{"compound": "Bi2OS2", "space_group": "P4/nmm", "system": "sheet, 2 layers", "method": "PBE+D3(BJ)", "ionization potential [eV]": 5.03}
{"compound": "silicon dicarbide(11-20) surface", "space_group": "P-3m1", "system": "4.4 Å thick layer", "method": "HSE06@PBE", "remark": "doubtful: the step to a band edge, which was taken from another method's bands, may not hold here", "ionization potential [eV]": 5.24}
{"compound": "LiCaP(10-10) surface", "space_group": "P-62m", "system": "12.0 Å thick layer", "method": "HSE06@PBE", "ionization potential [eV]": 3.29}
{"compound": "monoclinic indium monoselenide", "system": "nanosheet, 1-layer", "method": "PBEsol+D3", "ionization potential [eV]": 5.47}
{"compound": "Ge2Sb2Se5", "space_group": "Cm", "system": "(010) surface, 5.6 Å film", "method": "LDA", "ionization potential [eV]": 4.71}
{"compound": "rutile-type silica(110) surface", "system": "5.9 Å thick layer", "experimental value": "SiO2 (amorphous): ionisation energy = 9.4 eV", "method": "PBE+D3(BJ)", "ionization potential [eV]": 7.94}
{"compound": "wurtzite gallium phosphide(10-10) surface", "space_group": "P63mc", "system": "6.6 Å thick layer", "experimental value": "GaP (F-43m): ionisation energy = 6.01 eV", "method": "PBE", "ionization potential [eV]": 5.41}
{"compound": "Na2PtH6(110) surface", "space_group": "Fm-3m", "system": "5.1 Å thick layer", "method": "PBEsol", "ionization potential [eV]": 6.04}
{"compound": "Pb3S2Se(100) surface", "space_group": "C2/m", "system": "19.3 Å thick layer", "method": "PBEsol", "ionization potential [eV]": 4.37}
{"compound": "delta-GaSe", "space_group": "P63mc", "system": "sheet, 1 layer", "experimental value": "GaSe (phase not stated): ionisation energy = 5.4 eV", "method": "LDA", "ionization potential [eV]": 5.88}
{"compound": "zirconium pentatelluride", "space_group": "Cmcm", "system": "nanosheet, 2-layer", "method": "PBEsol", "remark": "doubtful: the k-points may have missed a band edge, or a crossing of bands", "ionization potential [eV]": 4.52}
{"compound": "ilmenite-type ZnSnO3", "space_group": "R-3", "system": "(10-11) surface, 8.8 Å film", "method": "PBE", "ionization potential [eV]": 6.82}
{"compound": "KSrCO3F(11-20) surface", "space_group": "P-6m2", "system": "5.2 Å thick layer", "method": "r2SCAN", "ionization potential [eV]": 5.50}
{"compound": "2H-aluminum phosphide(10-10) surface", "system": "13.4 Å thick layer", "method": "LDA", "ionization potential [eV]": 5.82}
{"compound": "β-gallium(II) sulfide", "space_group": "P63/mmc", "system": "nanosheet, 2-layer", "experimental value": "GaS (P63/mmc): ionisation energy = 6.5 eV", "method": "r2SCAN", "ionization potential [eV]": 6.19}
{"compound": "CdHgZnTe3(11-20) surface", "space_group": "P3m1", "system": "6.7 Å thick layer", "method": "PBE+D3(BJ)", "ionization potential [eV]": 5.05}